Calculated properties

Q: What does r2SCAN give for La2Lu4IrTe2 (Amm2, #38) (remark: doubtful: the cell and its end members may not have kept one structure)?
A: The mixing energy relative to La6IrTe2 and Lu6IrTe2 in the P-62m structure is 132.8 meV per atom.